Computed values

* Ca2MgO6Ru (C2/m): r2SCAN site-projected magnetic moment of Ru 1.09 Bohr magnetons